Task: estimate the transition-state theory on HSE06-D3(BJ)//r2SCAN+rVV10 result for the reaction [C6H6N]* + HfCl4 → Cl* + [C6H6N]HfCl3 at a full inhibitor layer of aniline (bound by aniline + OH* → C6H6N* + H2O; 4.6 per nm²) on hydroxylated m-HfO2(-111) (2.3 terminal OH/nm², 2.3 bridging OH/nm²) (1.31 nm² cell, gas at 10 Pa) (remark: not checked against measurements; a higher saddle may lie on the way; an unconfirmed saddle; with estimated vibrations).
Answer: lg(r_net / s⁻¹) per site, competing pathways excluded, T = 150 °C -28.5, lg(r_net / s⁻¹) per site, competing pathways excluded, T = 250 °C -23.3 and lg(r_net / s⁻¹) per site, competing pathways excluded, T = 350 °C -19.8

Q: What does transition-state theory on r2SCAN+rVV10 give for the reaction SiMe2(C2H4CF3)(NMe2) → C7H15F3NSi* + H* (by C-H scission, on the surface's metal atoms; SiMe2(C2H4CF3)(NMe2) = (dimethylamino)dimethyl(3,3,3-trifluoropropyl)silane) on bare TiN(100) (1.16 nm² cell, gas at 10 Pa) (remark: this method missed its lab check on sticking probabilities; assumes that the H is carried off)?
A: The lg(r_net / s⁻¹) per site, competing pathways excluded, T = 150 °C is -4.3, the lg(r_net / s⁻¹) per site, competing pathways excluded, T = 250 °C is -4.2, the lg(r_net / s⁻¹) per site, competing pathways excluded, T = 350 °C is -4.1 and the lg(r_net / s⁻¹) per site, competing pathways excluded, T = 450 °C is -4.1.